formula; symmetry; system; functional; remark; IP [eV]; experimental value
Na₂BiSbO₄; C2; (100) surface, 11.8-Å-thick slab; PBE; -; 5.48; -
Nb₂AsP; Imm2; (010) surface, 3.4-Å-thick slab; PBEsol; -; 4.92; -
pyrite FeS2; Pa-3; (001) surface, 7.9 Å film; PBE; doubtful; 4.87; -
magnesium telluride; F-43m; (110) surface, 20.7-Å-thick slab; PBE; -; 5.82; -
beta-indium monoselenide; P6₃/mmc; 2D sheet, thickness of 2 layers; HSE06@PBE; -; 6.03; -
K₄OI₂; I4/mmm; (100) surface, 13.4-Å-thick slab; PBE+D3(BJ); -; 2.53; -
bismuth sulfoiodide; Pnma; (010) surface, 4.2-Å-thick slab; r²SCAN; -; 6.61; BiSI (Pnma): ionisation energy = 6.1 eV (approximate, BiOI contamination on sample surface)
cesium iodide; -; (110) slab, roughly 10 Å in thickness, outermost Cs sites occupied by Rb; LDA; -; 4.95; -
ilmenite magnesium metastannate; -; (0001) surface, 18.8-Å-thick slab; revTPSS; -; 6.14; -
rocksalt sodium bromide; -; (110) surface, 6.3-Å-thick slab; AM05; -; 5.49; -
monoclinic zirconia; -; (010) surface, 10.5-Å-thick slab; revPBE; -; 3.58; -
silica; -; (100) slab, roughly 8 Å in thickness, outermost O sites occupied by S; HSE06; -; 7.46; -